Calculations on diffusion of the pair of substitutional Cu and a vacancy on Si sites along the (114)[1-10] symmetric tilt grain boundary in C11b MoSi2 with DFT-r2SCAN (remark: not checked against measurements) yield a migration barrier along [1-10] of 1.69 eV, a migration barrier along [22-1] of 3.89 eV, a migration barrier along the easiest direction, referenced to bulk of 1.10 eV and a migration barrier in the easiest direction minus the bulk's, plus the segregation energy of -2.66 eV.

With ωB97M-V/SMD//B3LYP-D4, we obtain for the third intermediate in the aqueous cleavage of the Si-O bond of Si(OSi(OH)3)F2-OSi(OH)3 (a cluster model of SiO2) by water (helped by H3PO4) (3 further explicit waters, etchant at 1 mol/L, associative path; at this point: adduct) a Wiberg bond index of the Si–O bond to the leaving group of 0.36, a partial charge on the central Si from IAO population analysis of 2.00 e and a q_IAO(leaving O) of -0.86 e.

With RPBE//r²SCAN+rVV10, we obtain for the reaction Ni(tfac)* + Htfac(g) → Ni(tfac)2* + H* (on O) (tfac = trifluoroacetylacetonate) at a top Ni atom (originally bonded to 5 O) on pristine NiO(100) surface (1.38 nm² surface cell) (remark: not checked against measurements; crowded by its periodic images) an energy change on ligand uptake of 0.05 eV.

Calculations on Ge (Fd-3m) with S on 1.56% of the Ge sites (6.8×10²⁰ cm⁻³) (periodic array of neutral dopants, at the undoped r2SCAN lattice, no spin-orbit coupling, conduction band edge taken at L) with HSE06 on r²SCAN geometries (remark: not checked against measurements; its carriers are neither clearly free nor bound) yield a calculated gap between occupied and unoccupied bands of the doped supercell at the sampled k-points of 0.016 eV.

With r²SCAN+rVV10//rev-vdW-DF2, we obtain for Zn(C₂H₅)₂* dissociation to Zn(C₂H₅)* + C₂H₅* on C₂H₅-precovered Rh(111) (5.0 C₂H₅ nm⁻²) (surface cell area 1.01 nm²) (remark: the same calculation in rev-vdW-DF2 missed its lab check on clean surfaces' barriers; an adsorbed state may be short-lived; only a state on top of the layer, and a chemisorbed one may have been missed; the saddle has no imaginary mode on a rigid slab; getting through the layer probably has a higher barrier; the saddle is mainly another motion than the bond's breaking; the slab's lower magnetic state isn't used; the top lies below the separated reactants or products) an intrinsic activation energy of the surface step, from the adsorbed reactant of -0.16 eV.

With r²SCAN on HSE06 geometries, we obtain for vanadium at the hafnium position in monoclinic HfO₂ (charge 0, spin 1/2, about C1 symmetry, nucleus: O with 1 V at 1.88 Å and 2 Hf at 2.10 to 2.17 Å, 1.88 Å from the atom with the most spin) an oxygen-17 quadrupole coupling constant (QCC) of -2.60 MHz and a site spin magnetisation (Voronoi-cell integration) of -0.012 electrons.

With DFT-PBEsol, we obtain for the Si vacancy on Si-terminated C11b WSi2(101) (ideal cut, lowest-energy termination) (remark: the same calculation in r2SCAN missed its lab check on pure metals' adatoms; this ideal face wouldn't be stable in equilibrium) a migration barrier along [010] of 1.16 eV and a migration energy barrier transverse to [010] of 1.54 eV.

Calculations on scandium at the gallium position next to lithium at the gallium position in wurtzite GaN (charge -1, spin 1/2, about C1 symmetry, nucleus: N with 4 Ga at 1.95 to 1.96 Å, 2.99 Å from the atom with the most spin) with DFT-HSE06 yield a principal component of A(¹⁴N) with the smallest absolute value of 1.60 MHz, a ¹⁴N HFC principal value A_ii (second largest in magnitude) of 1.61 MHz, a ¹⁴N hyperfine A-tensor eigenvalue with the largest absolute value of 9.19 MHz and a core-polarization contribution to the ¹⁴N isotropic hyperfine coupling constant of -2.44 MHz.